Task: estimate the r2SCAN+rVV10 result for the band of the rock of CH3 bonded to N (mixed with the rock of CH3 bonded to C; the lower in wavenumber of 2 such; 5 modes per cell) at the reacting site after the step Si-H* + Hf(NEtMe)4 → Si-Hf(NEtMe)3* + HNEtMe on H–Si(100)(2×1) with one Si–H bond per dimer atom (cell area 1.2 nm²) (remark: not checked against measurements; this method's intensities are noisy on Si and Ge, and weak ones by twofold or more; the product may have lower forms).
Answer: infrared intensity (per cell, field normal to the surface) 5.3 km/mol

Task: estimate the PBEsol result for the band of the Si-O stretch of O bonded to Hf and Si (one mode per cell) at the reacting site after the step O-H* + Hf(OMe)4 → O-Hf(OMe)3* + MeOH on (101) surface of α-cristobalite SiO2 with 4.9 Q³ silanols/nm² (cell area 1.6 nm²) (remark: not checked against measurements; the product may have lower forms).
Answer: infrared intensity (per cell, field normal to the surface) 520 km/mol